With r2SCAN+rVV10, we obtain for the reaction NH3(g) + CH3* → NH2* + CH4(g) (exchange with a surface group; the molecule's H atom bonds to the surface group's C atom, and the rest of the molecule stays on the surface) at a surface In atom on otherwise clean InN(11-20) (a neighbouring N bears H, 1.40 nm² cell) a Bader charge of reacting In (TS) of 1.56 e, a Bader charge of reacting C (TS) of -0.44 e, a Bader charge of reacting N (TS) of -1.20 e and a Bader charge of reacting H (TS) of 0.35 e.